- In3Rh7(110) surface [C2/m], 7.7 Å thin film: vdW-DF-cx density of states within about 0.2 eV of the Fermi energy 1.224 states/eV per atom
- full-Heusler AlCo2Mn(110) surface, 6.0 Å thin film: BEEF-vdW density of states within about 0.2 eV of the Fermi energy 0.838 states/eV per atom, spin polarisation near the Fermi level 10.95 %, largest atomic spin magnetic moment 3.174 μ_B
- Al4CoIr5, film, in (110) orientation,, approximately 8 Å thick: r²SCAN density of states within about 0.2 eV of the Fermi energy 0.546 states/eV per atom, spin polarisation near the Fermi level -7.94 %, largest atomic spin magnetic moment 2.217 μ_B
- As2PdY2(10-10) surface [P6_3mc], 11.0 Å thin film: r2SCAN+D3(BJ) density of states within about 0.2 eV of the Fermi energy 0.276 states/eV per atom
- Ba2InTe4(100) surface [P2_1/m], 7.8 Å thin film: LDA density of states within about 0.2 eV of the Fermi energy 0.118 states/eV per atom
- Ca2InPd4Sn(10-10) surface [P-3m1], 7.9 Å thin film: AM05 (remark: doubtful) density of states within about 0.2 eV of the Fermi energy 0.480 states/eV per atom
- CuAl2Se4 [I-42m], (101) surface, 4.8 Å film: r2SCAN+SOC density of states within about 0.2 eV of the Fermi energy 1.021 states/eV per atom
- HfSiTa(001) surface [I4/mmm], 21.7 Å thin film: HSEsol density of states within about 0.2 eV of the Fermi energy 0.398 states/eV per atom
- Ge3PtSr(100) surface [I4mm], 6.7 Å thin film: PBEsol (remark: doubtful) density of states within about 0.2 eV of the Fermi energy 0.486 states/eV per atom
- UCoP2 [P4/nmm]: r²SCAN density of states within about 0.2 eV of the Fermi energy 0.652 states/eV per atom, spin polarisation near the Fermi level 65.27 %, largest atomic spin magnetic moment 1.653 μ_B
- CaS2Y(11-20) surface [P6_3/mmc], 5.8 Å thin film: r²SCAN density of states within about 0.2 eV of the Fermi energy 0.571 states/eV per atom
- Ag3IrY4 [P4/mmm]: r2SCAN-L density of states within about 0.2 eV of the Fermi energy 0.756 states/eV per atom